When one impact of a neutral 8 eV He atom on bare W(100) (incident along the normal, on a line that passes 0.90 Å from W at the top and 1.31 Å from W 1.5 Å below the top, slab at 0 K, at the moment of the greatest force on the projectile) is calculated with r2SCAN molecular dynamics (remark: one trajectory, not a mean), the F_projectile is 22.2 eV/Å, the distance from the impinging particle to its closest tungsten neighbor is 1.32 angstrom, the vertical distance of the projectile below the host's top atom (negative above it) is -0.88 angstrom and the E_kin of the projectile is 2.20 eV.

When one impact of a neutral 25 eV Ar atom on initially clean Si(100)-p(2×2) buckled-dimer surface with Cl at a coverage of 10.2 × 10¹⁴ cm⁻² (incident along the normal, aimed at a point 0.1 Å from the middle of the widest gap between the top atoms, on a line that passes 0.29 Å from Cl 1.1 Å below the top and 0.60 Å from Si 3.0 Å below the top, slab at 0 K, at the moment of the greatest force on the projectile) is calculated with r2SCAN molecular dynamics (remark: one trajectory, not a mean), the F_projectile is 34.5 eV/Å, the distance from the impinging particle to its closest chlorine neighbor is 1.60 angstrom, the vertical distance of the projectile below the host's top atom (negative above it) is -0.25 angstrom and the E_kin of the projectile is 7.04 eV.